DFT results

Crystal & Case & Method & Remark & Bond strength (BDE, 0 K) [eV] \\
\hline
gas-phase dissociation TMDSO → (CH3)2SiHOSiH(CH2)CH3 + H & parent molecule: 1,1,3,3-tetramethyldisiloxane & r2SCAN-D4//ωB97X-D3(BJ) & not checked against measurements & 4.11 \\
the gas-phase dissociation SnH3I → SnH3 + I & - & CCSD(T)//ωB97X-D3(BJ) & not checked against measurements & 2.72 \\
dissociation of gaseous IrCl(CO) into IrCl and CO & - & CCSD(T)//ωB97X-D3(BJ) & not checked against measurements & 2.54 \\
gas-phase dissociation GeEtCl2 → GeEtCl + Cl & - & PBE0-D3(BJ)//ωB97X-D3(BJ) & not checked against measurements & 2.80 \\
the gas-phase dissociation BiF4 → BiF3 + F & - & CCSD(T)//ωB97X-D3(BJ) & not checked against measurements & 0.85 \\
ZnCl(AsH$_{3}$) + Cl channel of gas-phase ZnCl$_{2}$(AsH$_{3}$) dissociation & - & B2GP-PLYP-D3(BJ)//ωB97X-D3(BJ) & not checked against measurements & 4.46 \\
the gas-phase dissociation AsOCl3 → AsOCl2 + Cl & - & PBE0-D3(BJ)//ωB97X-D3(BJ) & not checked against measurements & 2.79 \\
gas-phase dissociation SnMe3(OSiMe3) → SnMe3 + OSiMe3 & - & B2GP-PLYP-D3(BJ)//ωB97X-D3(BJ) & not checked against measurements & 4.45 \\
gas-phase dissociation AlH2(NEtMe) → AlH2 + NEtMe & - & B2GP-PLYP-D3(BJ)//ωB97X-D3(BJ) & not checked against measurements & 4.04 \\
the gas-phase dissociation MgH(OMe) → Mg(OMe) + H & - & CCSD(T)//ωB97X-D3(BJ) & not checked against measurements & 2.97 \\
CS + S channel of gas-phase CS$_{2}$ dissociation & - & CCSD(T)//ωB97X-D3(BJ) & not checked against measurements & 4.45 \\
gas-phase dissociation As(NMe2)2 → As(NMe2) + NMe2 & - & B2GP-PLYP-D3(BJ)//ωB97X-D3(BJ) & not checked against measurements; a ground state's spin is unsure & 2.34 \\
SiHFCl + H channel of gas-phase SiH$_{2}$FCl dissociation & - & r2SCAN-D4//ωB97X-D3(BJ) & not checked against measurements & 3.77 \\
gas-phase dissociation AlCpH → AlH + Cp & - & ωB97M-V//ωB97X-D3(BJ) & not checked against measurements & 2.02 \\
gas-phase dissociation Mo(MeCp)(CO)2 → Mo(CO)2 + MeCp & - & B2GP-PLYP-D3(BJ)//ωB97X-D3(BJ) & not checked against measurements; a ground state's spin is unsure & 4.61 \\
the gas-phase dissociation BCl2(OEt) → BCl2 + OEt & - & r2SCAN-D4//ωB97X-D3(BJ) & not checked against measurements; a structure keeps a stray imaginary mode & 5.43 \\
dissociation of gaseous ScCl$_{3}$(NH$_{3}$) into ScCl$_{3}$ and NH$_{3}$ & - & B2GP-PLYP-D3(BJ)//ωB97X-D3(BJ) & not checked against measurements & 1.62 \\
dissociation of gaseous RuF(CO)$_{2}$ into RuF(CO) and CO & - & CCSD(T)//ωB97X-D3(BJ) & not checked against measurements & 2.22 \\
the gas-phase dissociation SiH(OMe)2 → Si(OMe)2 + H & - & CCSD(T)//ωB97X-D3(BJ) & not checked against measurements & 1.68 \\
gas-phase dissociation Te(OH)(OiPr) → Te(OiPr) + OH & - & PBE0-D3(BJ)//ωB97X-D3(BJ) & not checked against measurements & 2.76 \\
RhF$_{2}$ + F channel of gas-phase RhF$_{3}$ dissociation & - & CCSD(T)//ωB97X-D3(BJ) & not checked against measurements & 2.51 \\
gas-phase dissociation SiF3(hfac) → SiF3 + hfac & hfac: hexafluoroacetylacetonato & r2SCAN-D4//ωB97X-D3(BJ) & not checked against measurements & 4.42 \\
the gas-phase dissociation InF → In + F & - & PBE0-D3(BJ)//ωB97X-D3(BJ) & not checked against measurements & 5.22 \\
gas-phase dissociation C3H8 → nPr + H & parent molecule: propane & ωB97M-V//ωB97X-D3(BJ) & not checked against measurements & 4.28 \\